Simulation summary

formula; space group; case; functional; calculated energy gap [eV]; expt.
C (carbon); Fd3̄m, No. 227; +1.2% (001) biaxial strain; vdW-DF-cx; 3.67; unstrained C (diamond, Fd-3m): band gap = 5.48 eV (0 K)